| crystal | space group | case | functional | remark | ΔE_sub [eV] |
|---|---|---|---|---|---|
| Ba3Ta4O12 | #229 | Nb substitutional on Ta, on 1 of 8 sublattice sites | MACE-MPA-0 (machine-learned potential) | - | 0.65 |
| manganese monoboride (MnB) | #141 | Ni substitutional on Mn, on 1 of 16 sublattice sites | PET-OMat-S (machine-learned potential) | - | 0.90 |
| TiSi3TaC5 | #156 | W substitutional on Ta, on 1 of 4 sublattice sites | PET-OMAD-S (machine-learned potential) | - | 0.96 |
| Ga3Al3P5Sb | #8 | Ge substitutional on Al (site 1 of 3), on 1 of 9 sublattice sites | vdW-DF-C09 | doubtful: it includes the strain energy of another functional's geometry | 1.93 |
| 6R-tantalum disulphide | #160 | C substitutional on S (site 3 of 4), on 1 of 16 sublattice sites | vdW-DF2 | - | 2.70 |
| Pd7GaAs2Te2 | #139 | I substitutional on Te, on 1 of 4 sublattice sites | r2SCAN+SOC | doubtful: it includes the strain energy of another functional's geometry | 0.40 |
| V5Mn6Ga | #12 | Sn substitutional on vanadium (site 2 of 3), on 1 of 10 sublattice sites | MACE-MPA-0 (machine-learned potential) | - | 1.61 |
| CaPtZnAl2 | I4mm | Au substituting for Zn, 1 in 9 | PET-OMAD-S (machine-learned potential) | - | -0.82 |